tetragonal MgZrHg (P4/nmm), in the MgZrZn lattice
functional: r2SCAN
density of states within about 0.2 eV of the Fermi level: 0.480 states/eV per atom

cubic PbGe3Te4 (Pm-3m)
functional: TM
energy of formation: -0.08 eV per atom